SrAg2O4 (I41/a)
functional: r²SCAN
energy of formation: -1.1 eV per atom

beta-MnO2 (P42/mnm)
functional: r2SCAN+U
energy of formation: -1.8 eV per atom
measured: formation enthalpy -520 kJ/mol (pyrolusite, 298 K)